zinc-blende InAs (F-43m), vanadium (V, which isn't a vacancy) on In's site / r²SCAN+rVV10 / nearest-neighbor V-As distance (charge state 0): 2.49 Å / displacement of V from the lattice site in charge state 0: 0.08 Å